First-principles data

r²SCAN run on Ca4Cu (space group P-1) finished: density of states within about 0.4 eV of the Fermi level = 0.897 states/eV per atom
vdW-DF-cx run on La2Ni2GeSi (space group P4mm), Ga(Si), substituted fraction x = 1/4 finished: density of states within about 0.4 eV of the Fermi level = 0.833 states/eV per atom
r²SCAN run on TaMo3Ge4Si4 (space group Pm) finished: density of states within about 0.4 eV of the Fermi level = 0.199 states/eV per atom
PBEsol run on W2MoAl (space group Ama2) finished: density of states within about 0.4 eV of the Fermi level = 0.393 states/eV per atom
PBEsol run on Sc6P2S3O (space group P-1), Sb(P), substituted fraction x = 1/6 (remark: doubtful: the average over energy may be far from the value at the Fermi level itself, and can even change the other way) finished: density of states within about 0.4 eV of the Fermi level = 0.398 states/eV per atom
PBEsol run on In3GeO6 (space group Cmc21), Al(In) (5-fold site), substituted fraction x = 1/12 finished: density of states within about 0.4 eV of the Fermi level = 0.111 states/eV per atom
r2SCAN+D3(BJ) run on Sr2Rh4InAs3 (space group P-4m2), neutral Rh vacancy (site 2 of 3), 30-atom cell finished: density of states within about 0.4 eV of the Fermi level = 0.556 states/eV per atom
WC run on Be12Fe (space group I4/mmm), neutral V(Fe), 52-atom supercell finished: density of states within about 0.4 eV of the Fermi level = 0.179 states/eV per atom
HSE06 run on IrCoCu2Al6 (space group P3m1), Au(Ir), substituted fraction x = 1/4 finished: density of states within about 0.4 eV of the Fermi level = 0.187 states/eV per atom
HISS run on Ca2Pd3AgAs4 (space group P-4m2), Au(Ag), substituted fraction x = 1/4 finished: density of states within about 0.4 eV of the Fermi level = 0.279 states/eV per atom
HSE06 run on alpha-SnO (space group P4/nmm), Cd substituting for Sn, 1 in 16 finished: density of states within about 0.4 eV of the Fermi level = 0.016 states/eV per atom
rSCAN run on D022 NbAl3 finished: density of states within about 0.4 eV of the Fermi level = 0.158 states/eV per atom
HSE06 run on La2PdCu3Ge4 (space group P-4m2), neutral Pd(Cu) (5-fold site), 30-atom supercell finished: density of states within about 0.4 eV of the Fermi level = 0.352 states/eV per atom
HSE06 run on Pd5SnSi (space group P4/mmm), neutral V(Si), 28-atom supercell finished: density of states within about 0.4 eV of the Fermi level = 0.252 states/eV per atom
PBEsol run on Mg3Pt12Ag (space group P4/mmm) finished: density of states within about 0.4 eV of the Fermi level = 0.769 states/eV per atom
PBEsol run on Zr5Pb3P (space group P63/mcm), neutral V(Zr) (8-fold site), 36-atom supercell finished: density of states within about 0.4 eV of the Fermi level = 0.598 states/eV per atom
PBEsol run on NiSiP2 (space group P-4m2), neutral P-on-Ni antisite, 32-atom cell finished: density of states within about 0.4 eV of the Fermi level = 0.330 states/eV per atom
vdW-DF2 run on Cs2TaF2Br4 (space group C2/m), neutral V(F), 36-atom supercell finished: density of states within about 0.4 eV of the Fermi level = 0.392 states/eV per atom
SG4 run on La8PdSn2 (space group C2/m) finished: density of states within about 0.4 eV of the Fermi level = 1.148 states/eV per atom
PBEsol run on Y3Pd3Si2Ge (space group P-62m) finished: density of states within about 0.4 eV of the Fermi level = 0.525 states/eV per atom
PBEsol run on La2Pt3Zn2 (space group P21/m) finished: density of states within about 0.4 eV of the Fermi level = 0.514 states/eV per atom
HSE06 run on Si6C (space group R3m), neutral Si vacancy (site 11 of 12), 42-atom cell finished: density of states within about 0.4 eV of the Fermi level = 0.102 states/eV per atom
HSE06 run on AlB2 (space group P6/mmm), Mo(Al), substituted fraction x = 1/24 (remark: doubtful) finished: density of states within about 0.4 eV of the Fermi level = 0.108 states/eV per atom
HSE06 run on Zr5Ga4 (space group P63/mcm), Ta(Zr) (14-fold site), substituted fraction x = 1/20 finished: density of states within about 0.4 eV of the Fermi level = 0.676 states/eV per atom
PBEsol run on D03 Mn3Si, Be(Mn) (next to 8 Mn), substituted fraction x = 1/24 (remark: doubtful: the cells may be in different spin or electronic states, so their differences needn't come from the stated change) finished: density of states within about 0.4 eV of the Fermi level = 1.009 states/eV per atom, spin polarisation near the Fermi level = 20.90 %, net spin moment of the cell = 20.09 μB, largest spin moment on one atom = 2.030 μB
PBEsol run on HfRh6Ga (space group P4/mmm), neutral Rh(Hf), 32-atom supercell finished: density of states within about 0.4 eV of the Fermi level = 0.950 states/eV per atom
PBEsol run on SnSi3C2Ge2 (space group Fmm2), neutral Ge(Si) (site 2 of 2), 32-atom supercell finished: density of states within about 0.4 eV of the Fermi level = 0.244 states/eV per atom
BEEF-vdW run on Ti3AlC (space group Pm-3m), Zr substituting for Ti, 1 in 24 finished: density of states within about 0.4 eV of the Fermi level = 0.711 states/eV per atom
HSE06 run on Mg9Si5 (space group P63/m), Ni(Mg) (11-fold site), substituted fraction x = 1/18 finished: density of states within about 0.4 eV of the Fermi level = 0.177 states/eV per atom
r²SCAN run on Ta2Pt9Ag (space group P4/mmm), neutral V(Pt) (site 3 of 4), 24-atom supercell finished: density of states within about 0.4 eV of the Fermi level = 0.428 states/eV per atom
optB88-vdW run on Hf2Zr2TaS10 (space group P-3m1), neutral Zr vacancy, 45-atom cell finished: density of states within about 0.4 eV of the Fermi level = 0.383 states/eV per atom
r2SCAN+rVV10 run on Ca8Sb5P (space group I-4), neutral B(i), 28-atom supercell finished: density of states within about 0.4 eV of the Fermi level = 0.357 states/eV per atom